When the (102) Cu3AsTe4 surface (I-42m) is calculated with DFT (r2SCAN), the vacuum work function is 5.1 eV.

We ran DFT (r2SCAN) on the (110) surface of W3Mo4 (I4/mmm) and found that its vacuum work function is 4.6 eV.